Task: estimate the HSE result for GeSbSe in #52.
Answer: theoretical smallest direct gap 1.75 eV, theoretical SOC-corrected band gap 1.65 eV and theoretical lowest direct energy gap with spin–orbit effects 1.72 eV

Q: What does HSE give for Ce$_2$OSe$_2$ in #72?
A: The theoretical smallest direct gap is 1.33 eV.

Task: estimate the HSE result for Mg$_2$AlVO$_6$ in #146.
Answer: theoretical smallest direct gap 3.55 eV and theoretical SOC-corrected band gap 3.45 eV

Q: What does HSE give for ZnSiAsP in #9?
A: The theoretical smallest direct gap is 1.81 eV and the theoretical SOC-corrected band gap is 1.79 eV.

Q: What does r2SCAN+rVV10 give for Cs$_2$RhO$_3$ in #63?
A: The theoretical smallest direct gap is 0.67 eV.

Q: What does HSE give for Tl$_2$UO$_2$S$_2$ in #12?
A: The theoretical smallest direct gap is 2.16 eV, the theoretical SOC-corrected band gap is 1.54 eV and the theoretical lowest direct energy gap with spin–orbit effects is 2.01 eV.

Q: What does HSE give for RbPtH$_2$Cl$_8$ in #2?
A: The theoretical smallest direct gap is 1.32 eV and the theoretical SOC-corrected band gap is 1.21 eV.

Task: estimate the r²SCAN result for K$_4$IrO$_4$ in #12.
Answer: theoretical smallest direct gap 1.10 eV and theoretical SOC-corrected band gap 0.95 eV

Q: What does HSE give for C24H32Lu2O22 in P-1?
A: The theoretical smallest direct gap is 4.23 eV and the theoretical SOC-corrected band gap is 4.17 eV.

Task: estimate the r2SCAN+rVV10 result for Fr$_3$TlCl$_4$ in #13.
Answer: theoretical smallest direct gap 4.33 eV, theoretical SOC-corrected band gap 4.07 eV and theoretical lowest direct energy gap with spin–orbit effects 4.07 eV

Q: What does HSE give for CsBi2Cl7 in Cmmm?
A: The theoretical smallest direct gap is 2.90 eV, the theoretical SOC-corrected band gap is 1.98 eV and the theoretical lowest direct energy gap with spin–orbit effects is 2.07 eV.

Q: What does HSE give for KCoUTe$_3$ in #63?
A: The theoretical smallest direct gap is 1.41 eV.